Calculated properties

cubic Pd2Cm2O7 in Fd-3m by r2SCAN meta-GGA → energy separation to the next valence band of the same spin 0.08 eV
orthorhombic Mg2CuAu3 in Cmmm by r2SCAN meta-GGA → electronic DOS at the Fermi energy 0.27 per eV per atom
tetragonal Sc5PdPt4 in P4/mmm by r2SCAN meta-GGA → Sc 3d PDOS at E_F (states/eV/Sc atom) 0.53, Pd 4d PDOS at E_F (states/eV/Pd atom) 0.20, Pt 5d PDOS at E_F (states/eV/Pt atom) 0.23
orthorhombic BaCu2Te2 in Pnma by r2SCAN+rVV10 → Te 5p orbital occupancy per atom 5.1, normalized first moment of the occupied Te 5p projected density of states about the VBM -3.45 eV
trigonal K3Y(PO4)2 in P-3m1 by r2SCAN + SOC → valence-band spin-splitting energy 0.00 meV, valence-band linear Rashba/Dresselhaus spin-splitting coefficient 0.00 eV Å, spin splitting of the conduction band 0.00 meV, spin-splitting coefficient α for conduction electrons 0.00 eV Å
Ba2Au3GaSb4 in P-4m2 by r2SCAN+rVV10 → electronic DOS at the Fermi energy 0.27 per eV per atom
hexagonal Sr2Ca3Sb3 in P6_3/mcm by r2SCAN+rVV10 → volumetric mass density 4.12 g/cm^3
Ni3CuGa2 in P4/mmm by r2SCAN meta-GGA → absolute value of the nuclear quadrupole coupling constant of gallium 1.12 MHz, highest Ga NQR frequency 0.562 MHz